Computed values

Q: What does RPBE//rev-vdW-DF2 give for the surface reaction cyclo[CH(SiI2)CHCHCHCH]* -> cyclo[CH(SiI)CHCHCHCH]* + I* on the (10-11) face of hexagonal MoSi2, Si-terminated (remark: the surface itself rearranges; the saddle has no imaginary mode on a rigid slab; the barrier may be too low, as DFT didn't follow the whole path)?
A: The activation energy (Ea) relative to the adsorbed reactant state is 0.11 eV.

Task: estimate the rev-vdW-DF2 result for the elementary step AlClF* + * → AlF* + Cl* on Ni2Al3(10-11) with Al termination (remark: this method missed its lab check).
Answer: activation energy (Ea) relative to the adsorbed reactant state 0.25 eV

Q: What does RPBE//rev-vdW-DF2 give for NiF2(ads) → NiF(ads) + F(ads) on NiSi(010) (Ni/Si termination, b < a < c)?
A: The activation energy (Ea) relative to the adsorbed reactant state is 0.08 eV.

Task: estimate the optB88-vdW//rev-vdW-DF2 result for the reaction AlH(N(CH3)2)* → AlH* + N(CH3)2* on Al-terminated D023-ZrAl3(110) (remark: the same calculation in rev-vdW-DF2 missed its lab check).
Answer: activation energy (Ea) relative to the adsorbed reactant state 0.79 eV

Task: estimate the rev-vdW-DF2 result for the surface reaction N2(ad) → 2 N(ad) on Ir(211) with coadsorbed NH (9.1 nm⁻²) (1.09 nm² cell) (remark: this method missed its lab check on clean surfaces' barriers; the layer rearranges into a higher form than its reference, and a lower one may exist; the barrier may be too high, as the path starts above the reactants' lowest state).
Answer: activation energy (Ea) relative to the adsorbed reactant state 2.47 eV

Task: estimate the optB88-vdW//rev-vdW-DF2 result for the reaction Zr(cyclo[CCHCHCHCH])(Cp)* → Zr(Cp)* + cyclo[CCHCHCHCH]* on Si-terminated ZrSi2(021) (axes c < a < b) (remark: the same calculation in rev-vdW-DF2 missed its lab check).
Answer: activation energy (Ea) relative to the adsorbed reactant state 1.82 eV

Task: estimate the optB88-vdW//rev-vdW-DF2 result for the surface reaction RhCl(PF3)2_ads → Rh(PF3)2_ads + Cl_ads on Rh(111) with 15.9 × 10¹⁴ cm⁻² of preadsorbed Zn (1.57 nm² cell) (remark: the same calculation in rev-vdW-DF2 missed its lab check on clean surfaces' barriers; it may split as it lands).
Answer: activation energy (Ea) relative to the adsorbed reactant state 0.10 eV

Q: What does optB88-vdW//rev-vdW-DF2 give for the splitting of adsorbed Ta(CH3O)5(NH3) into adsorbed Ta(CH3O)5(NH2) and one hydrogen adatom on the nitrogen-terminated (10-11) plane of epsilon-phase TaN (remark: the same calculation in rev-vdW-DF2 missed its lab check; the barrier may be too low, as DFT didn't follow the whole path)?
A: The activation energy (Ea) relative to the adsorbed reactant state is 1.17 eV.

Task: estimate the optB88-vdW//rev-vdW-DF2 result for the reaction Ru(EtCp)(dmpd)* → Ru(cyclo[C(CH2CH3)CCHCHCH])(dmpd)* + H* on Ru(10-15) precovered with 1.2 dmpd per nm² (1.69 nm² cell, dmpd: 2,4-dimethylpentadienyl) (remark: the same calculation in rev-vdW-DF2 missed its lab check on clean surfaces' barriers).
Answer: activation energy (Ea) relative to the adsorbed reactant state 0.33 eV and transition-state energy relative to the gas-phase reactant -1.80 eV

Task: estimate the rev-vdW-DF2 result for CH3CC* dissociation to CH2CC* + H* on the Ti5Si3(0001) surface exposing both Si and Ti (remark: this method missed its lab check; the program warned about an electronic state).
Answer: activation energy (Ea) relative to the adsorbed reactant state 1.43 eV

Task: estimate the r2SCAN+rVV10//rev-vdW-DF2 result for the formation of Rh(CO)2* and CH2CHCH2* from Rh(CH2CHCH2)(CO)2* on the Al/Rh-terminated (110) facet of RhAl already carrying 15.8 Rh adatoms per nm² (1.01 nm² cell) (remark: the same calculation in rev-vdW-DF2 missed its lab check on clean surfaces' barriers; it may split as it lands; the saddle is mainly another motion than the bond's breaking).
Answer: activation energy (Ea) relative to the adsorbed reactant state 1.37 eV

Q: What does rev-vdW-DF2 give for the reaction SiH3CH3* → CH3* + SiH3* on Si-terminated NbSi2(10-12) precovered with 7.8 CH3O per nm² (1.53 nm² cell) (remark: this method missed its lab check on clean surfaces' barriers; the surface itself rearranges; an adsorbed state may be short-lived; the layer rearranges into a higher form than its reference, and a lower one may exist; only an estimate, as no saddle converged)?
A: The activation energy (Ea) relative to the adsorbed reactant state is 2.28 eV.

Task: estimate the RPBE//rev-vdW-DF2 result for the dissociation of adsorbed SiFN(CH3)2 to adsorbed N(CH3)2 and SiF on Si-terminated HfSi(210) (lattice constants b < c < a) (remark: the saddle has no imaginary mode on a rigid slab).
Answer: activation energy (Ea) relative to the adsorbed reactant state 0.98 eV

Task: estimate the optB88-vdW//rev-vdW-DF2 result for Hf(NH3)F2* dissociation to Hf(NH2)F2* + H* on the HfN(100) surface exposing both Hf and N (remark: the same calculation in rev-vdW-DF2 missed its lab check; the barrier may be too low, as DFT didn't follow the whole path).
Answer: activation energy (Ea) relative to the adsorbed reactant state 0.58 eV

Task: estimate the r2SCAN+rVV10//rev-vdW-DF2 result for the elementary step ScBr3* → ScBr2* + Br* on Al3Sc(111) (Al/Sc termination, Sc precoverage 10.3 nm⁻²) (1.16 nm² cell) (remark: the same calculation in rev-vdW-DF2 missed its lab check on clean surfaces' barriers; may include the slab's own magnetism; an adsorbed state may be short-lived; it may split as it lands).
Answer: activation energy (Ea) relative to the adsorbed reactant state 0.28 eV

Task: estimate the RPBE//rev-vdW-DF2 result for the reaction AlH3(N(CH3)3)* → AlH2(N(CH3)3)* + H* on Al/Ir-terminated IrAl(110) precovered with 3.9 Al per nm² (1.02 nm² cell) (remark: the surface itself rearranges; the barrier may be far too high, as the path may not begin at the reactant's lowest pose; the saddle has no imaginary mode on a rigid slab; an earlier saddle may be higher).
Answer: activation energy (Ea) relative to the adsorbed reactant state 0.08 eV

Q: What does r2SCAN+rVV10//rev-vdW-DF2 give for Si2H6 decomposition (Si2H6* → 2 SiH3*) on Co/Si-terminated CoSi(100) predosed with 3.4 CH2CHCH2 per nm² (1.17 nm² cell) (remark: the same calculation in rev-vdW-DF2 missed its lab check on clean surfaces' barriers; the layer rearranges into a higher form than its reference, and a lower one may exist; an adsorbed state may be short-lived; it may split as it lands; only an estimate, as no saddle converged; the slab's lower magnetic state isn't used)?
A: The activation energy (Ea) relative to the adsorbed reactant state is 1.01 eV.

Q: What does RPBE//rev-vdW-DF2 give for RuH2(PF3)4* → RuH2(PF3)3* + PF3* on Al/Ru-terminated RuAl(110) (remark: a pose with a barely broken bond is lower; only an estimate, as no saddle converged; the reactant is unbound in this method, so this means little)?
A: The activation energy (Ea) relative to the adsorbed reactant state is 0.53 eV.

Task: estimate the optB88-vdW//rev-vdW-DF2 result for the reaction Cu(P(CH3)3)(Cp)* → Cu(cyclo[CCHCHCHCH])(P(CH3)3)* + H* on Al-terminated θ-CuAl2(001) precovered with 6.0 C2H5 per nm² (1.83 nm² cell) (remark: the same calculation in rev-vdW-DF2 missed its lab check on clean surfaces' barriers; the surface itself rearranges; it may split as it lands; the barrier may be too high, as the path starts above the reactants' lowest state; the layer rearranges into a higher form than its reference, and a lower one may exist; the search may have missed a lower arrangement of the layer).
Answer: activation energy (Ea) relative to the adsorbed reactant state 3.08 eV

Task: estimate the optB88-vdW//rev-vdW-DF2 result for the reaction SiCl4* → SiCl3* + Cl* on Si-terminated PtSi(011) (axes b < a < c) precovered with 3.8 PF3 per nm² (1.58 nm² cell) (remark: the same calculation in rev-vdW-DF2 missed its lab check on clean surfaces' barriers; the layer has a lower arrangement that the search missed; the barrier may be too high, as the path starts above the reactants' lowest state; the surface itself rearranges; the layer rearranges into a higher form than its reference, and a lower one may exist).
Answer: activation energy (Ea) relative to the adsorbed reactant state 1.04 eV and transition-state energy relative to the gas-phase reactant 0.51 eV

Q: What does r2SCAN+rVV10//rev-vdW-DF2 give for MoO2I2* → MoOI2* + O* on Mo(321) already carrying 12.6 × 10¹⁴ NH/cm² (1.11 nm² cell) (remark: the same calculation in rev-vdW-DF2 missed its lab check on clean surfaces' barriers; it may split as it lands; the barrier may be too high, as the path starts above the reactants' lowest state; the layer rearranges into a higher form than its reference, and a lower one may exist)?
A: The activation energy (Ea) relative to the adsorbed reactant state is 1.09 eV.

Task: estimate the RPBE//rev-vdW-DF2 result for the surface reaction Si2H6* → SiH3SiH2* + H* on silicon-terminated tetragonal WSi2(112) precovered with 4.8 CH3/nm² (1.24 nm² cell) (remark: the reactant is unbound in this method, so this means little).
Answer: activation energy (Ea) relative to the adsorbed reactant state 1.42 eV

Task: estimate the optB88-vdW//rev-vdW-DF2 result for the reaction CHC* → CH* + C* on Al/Cu-terminated η2-CuAl(001) (axes b < c < a) (remark: the same calculation in rev-vdW-DF2 missed its lab check; the surface itself rearranges).
Answer: activation energy (Ea) relative to the adsorbed reactant state 1.80 eV

Q: What does rev-vdW-DF2 give for the reaction Ti(CH3CH(CH3)O)2N* → Ti(CH3CH(CH3)O)N* + CH3CH(CH3)O* on N/Ti-terminated TiN(100) (remark: this method missed its lab check)?
A: The activation energy (Ea) relative to the adsorbed reactant state is 1.74 eV.